With MACE-MPA-0 (machine-learned potential), we obtain for BaSrScBiO<sub>6</sub> in R3, no. 146 an E<sub>form</sub> of -2.56 eV/atom.